crystal & case & method & remark & result \\
\hline
fcc Cu Σ3(111)[1-10] symmetrical tilt grain boundary with W solute & most favorable segregation site, 1 solute per 0.66 nm² & r²SCAN & - & shortest W–Cu interatomic distance involving the solute 2.56 Å; Bader charge of solute W 0.59 e; Voronoi volume of the W solute 12.0 Å³ \\
gas-phase reaction Al(CH3CH(CH3)O)(CH3)2 + Si(CH3)(OSiH3)3 → Al(CH3)3 + Si(OSiH3)3(OCH(CH3)2) & second reactant: a molecular model of a methyl; surface modeled: a low-k organosilicate & ωB97M-V//ωB97X-D3(BJ) & not checked against measurements & ΔHr(T = 298 K) 32.3 kJ/mol; molar Gibbs energy change on reaction at 100 °C and a pressure of 1 bar 35.5 kJ/mol; molar Gibbs energy change on reaction at 200 °C and a pressure of 1 bar 37.1 kJ/mol; molar Gibbs energy change on reaction at 300 °C and a pressure of 1 bar 38.8 kJ/mol; molar Gibbs energy change on reaction at 400 °C and a pressure of 1 bar 40.5 kJ/mol \\
8L MoSe2 (AbA BcB CaC AbA BcB CaC AbA BcB stacking) & stacking listed bottom to top, anions in uppercase & DFT-LDA & not checked against measurements & lattice const. (fixed to the 1L value) 3.244 Å; out-of-plane potential difference (top minus bottom, in vacuum) -483.7 mV; out-of-plane 2D polarization (positive upward) -4.283 pC/m \\
clean (10-10) surface of AlN & reaction SiMe3(NMe2) → SiMe3* + NMe2* (dissociative adsorption), in-plane supercell area 0.93 nm² & HSE06-D3(BJ)//r²SCAN+rVV10 & not checked against measurements & adsorption energy before reaction (negative if bound) -2.12 eV; ΔE_rxn from the separated reactants to the product -2.99 eV \\